DFT results

Task: estimate the r2SCAN+SOC result for the (001) face of Pd3CuZn [Cmcm, No. 63] (8.1 Å slab).
Answer: N(E) within ~0.2 eV of E_F 0.394 states/eV per atom

Q: What does HSE06 give for the point defect Mn(Zn) in Ba2ZnO3 [C2/c, No. 15] (on 1 of 4 sublattice sites)?
A: The a-axis length is 5.902 Å, the b-axis length is 11.40 Å, the unit-cell edge length c is 12.55 Å, the average distance from the dopant site to its 4 nearest neighbors is 2.028 Å and the relative change in volume per atom is 0.718 %.

Q: What does r2SCAN give for BaMg6Sn2 [P4/mmm, No. 123]?
A: The N(E) within ~0.4 eV of E_F is 0.298 states/eV per atom.

Q: What does rVV10 give for the point defect Bi(Se) in TaPtSe2Te2 [P-3m1, No. 164] (on 1 of 8 sublattice sites)?
A: The N(E) within ~0.4 eV of E_F is 0.467 states/eV per atom.

Q: What does Stillinger-Weber (force field) give for ordered CdS0.75Se0.25 [Cm, No. 8]?
A: The atomic volume is 25.5 Å³/atom.

Q: What does r2SCAN+rVV10 give for the (11-20) face of CsMnBiCl6 [P312, No. 149] (13.7 Å slab)?
A: The magnetic moment is 0.56 μB/atom.

Task: estimate the WC result for the (110) face of Mg5Hf3 [P4/mmm, No. 123] (6.6 Å slab) (remark: doubtful: it includes the strain energy of another functional's geometry).
Answer: surface energy σ 1.36 J/m²

Q: What does r2SCAN give for the (100) face of Ba2MgS2I2 [I4/mmm, No. 139] (9.9 Å slab)?
A: The E_vac − E_VBM is 5.18 eV.

Q: What does r2SCAN give for the (100) surface of Mg5S4Se [I4/mmm] (7.4 Å film)?
A: The E_vac − E_VBM is 4.86 eV.

Q: What does HSE06 give for a (110) surface slab of Ba4Mg5Y (slab thickness of about 12 Å, indexed in the ordered cell, Ba atoms nearest the surface replaced with La)?
A: The N(E) within ~0.2 eV of E_F is 0.845 states/eV per atom.

Task: estimate the HSE03+SOC result for the (11-20) surface of WMo2CrN4 [P-6m2] (4.2 Å film) (remark: doubtful: it includes the strain energy of another functional's geometry).
Answer: surface energy σ 2.54 J/m²

Q: What does PBEsol+DMFT give for the point defect Au(Co) in Fe7Co [Fmmm, No. 69] (on 1 of 4 sublattice sites)?
A: The largest long-lived d-shell local moment in the paramagnetic state is 0.945 μB and the instantaneous d-shell moment (maximum over sites) is 2.041 μB.